Calculations on an antiparallel heterobilayer of MgCl₂ on HfS₂ undergoing interlayer sliding from AbC AcB to AbC BaC (stacking notation starts at the bottom, capitals mark anions, common in-plane lattice imposed on the layers) with r2SCAN+rVV10 (remark: not checked against measurements) yield an Eb for sliding out of AbC AcB stacking of 13.95 meV per unit cell, an areal sliding energy barrier out of AbC AcB stacking of 1.228 meV Å⁻², an Eb for sliding out of AbC BaC stacking of 7.74 meV per unit cell and a maximum restoring shear stress for interlayer sliding away from AbC AcB stacking of 275 MPa.

With RPBE on r2SCAN geometries, we obtain for interstitial Fe diffusion in hexagonal Ti (P6₃/mmc) (remark: the same calculation in r2SCAN missed its lab check) a highest transition-state energy, with the substitutional dopant as the zero of energy of 0.87 eV.

With DFT (r2SCAN), we obtain for a Zn atom (bonded to 4 O; 2.87 Å from the defect) at an O vacancy (charge +2; the missing O was bonded to 2 In and 1 Zn; nearest metals In at 2.3 Å, Zn at 2.4 Å, In at 2.6 Å, Zn at 2.9 Å and In at 3.1 Å) in amorphous phase of In-Ga-Zn-O with 4:1:1 cation stoichiometry (remark: not checked against measurements; a learned potential made the glass; without the cell's charged background, about 0.2 eV higher per unit of positive charge; with the core hole its sign may differ) a Zn 1s binding energy shift in the initial-state approximation, relative to the Zn mean in the pristine film of -0.04 eV and a ΔEB(Zn 1s, initial state) with respect to the same site in the defect-free cell of 0.07 eV.

Calculations on the reaction Ru(Me-amd)2(CO)2* → Ru(CH3NC(CH3)NCH2)(Me-amd)(CO)2* + H* on Ru(10-15) precovered with 5.9 Si per nm² (1.69 nm² cell, Me-amd: N,N'-dimethylacetamidinate) with RPBE//rev-vdW-DF2 (remark: it binds differently on the clean surface) yield a ΔΔE_TS (covered − clean, each vs. gas phase) of 2.03 eV.

Calculations on gaseous Mn(iPr-amd)2 (name: bis(N,N'-diisopropylacetamidinato)manganese) with ωB97X-D3(BJ) yield a net atomic charge of manganese in the Hirshfeld scheme of 0.39 e, a Hirshfeld charge on each N,N'-diisopropylacetamidinato ligand of -0.20 e, an integrated spin density on the Mn atom (Hirshfeld partitioning) of 4.61 and a Hirshfeld spin population on each N,N'-diisopropylacetamidinato ligand of 0.19.

Calculations on an O atom (neighbours Ga at 1.80 Å (which has 4 O), Ga at 1.85 Å (3 O), Zn at 1.92 Å (4 O); 2.8 Å from the defect) at an O vacancy holding one H (charge -1; as H on metal; the missing O was bonded to 3 Ga; nearest metals Ga at 1.6 Å, Ga at 1.7 Å, Ga at 2.2 Å, Zn at 3.3 Å and Ga at 3.5 Å) in a-GaZnO (Ga:Zn = 2:1) with DFT (r2SCAN) (remark: not checked against measurements; a learned potential made the glass; metals trap two of the electrons; without the cell's charged background, about 0.2 eV higher per unit of positive charge; with the core hole its sign may differ) yield an O 1s binding energy shift in the initial-state approximation, relative to the O mean in the pristine film of -0.64 eV and a ΔEB(O 1s, initial state) with respect to the same site in the defect-free cell of -0.49 eV.

Calculations on Ag on C's site in C (Fd-3m) (charge +2, spin 1/2, about C3v symmetry, nucleus: C with 3 C at 1.47 to 1.50 Å and 1 Ag at 1.90 Å, 3.16 Å from the atom with the most spin, mean of 3 alike) with hybrid DFT (HSE06) yield an A_iso(¹³C) of 3.64 MHz, a ¹³C anisotropic hyperfine parameter b (A∥ = a + 2b) of 4.48 MHz, a Voronoi spin population of the atom of 0.033 electrons, an atomic s spin population ρs (PAW sphere) of 0.001 electrons and an atomic p spin population ρp (PAW sphere) of 0.020 electrons.

With r2SCAN on HSE06 geometries, we obtain for W at the Hf position neighboring Lu at the Hf position in monoclinic HfO₂ (P2₁/c) (charge 0, spin 1/2, about C1 symmetry, nucleus: O with 1 W at 1.93 Å and 2 Hf at 2.15 to 2.17 Å, 1.93 Å from the atom with the most spin) a Voronoi spin population of the atom of 0.030 electrons.